Calculations on an In atom (neighbours O at 2.06, 2.13, 2.18, 2.21, 2.22 and 2.33 Å; nearest metal Ga at 3.02 Å; 3.66 Å from the defect) at an O vacancy holding one H (charge 0; as H on metal; the missing O was bonded to 3 In and 1 Ga; nearest metals Ga at 1.9 Å, In at 2.6 Å, In at 2.6 Å, In at 3.2 Å and Ga at 3.2 Å) in a-InGaZnO$_4$ at a low density of 5.53 g/cm³ with HSE06 on r2SCAN geometries (remark: not checked against measurements; a learned potential made the glass; this method's Ga and In couplings were 30 to 70% too small in two measured radicals; the isotropic part lacks core polarization; this form is never the stable one in HSE06) yield an isotropic ¹¹⁵In hyperfine coupling of 19.4 MHz, a principal ¹¹⁵In hyperfine value (smallest in size) of 17.1 MHz, a principal ¹¹⁵In hyperfine value (middle in size) of 17.5 MHz and a principal ¹¹⁵In hyperfine value (largest in size) of 23.6 MHz.